Calculated properties

The (10-10) facet of Cd3S2Se (P63mc, no. 186) (3.6 Å film) was studied in HLE16, where its EA equals 4.16 eV.

Within DFT (PBEsol), the (10-10) surface of wurtzite CdO (P63mc) (12.6 Å film) is found to have an ionisation energy of 5.68 eV.

Within DFT-LDA, an antimony substitutional on titanium in MgZrTiO5 (magnesium zirconium titanium oxide) (Cmc21, no. 36) (1 in 6) is found to have a total spin magnetic moment of the cell of 0.999 μB and a highest spin moment of any atom of 0.230 μB.

Within r²SCAN+SOC, an aluminum substitutional on germanium in SrAgCuGe2 (strontium silver copper germanide) (I-4m2, no. 119) (25% Al) is found to have a density of electronic states g(E) within roughly 0.4 eV on either side of the Fermi level of 0.326 states/eV per atom.